DFT results

crystal	symmetry	functional	electron effective mass [m0]
GaAlTe2	P-6m2	r2SCAN+D3(BJ)	0.40
Pb2Al2O5	Immm	r2SCAN	0.70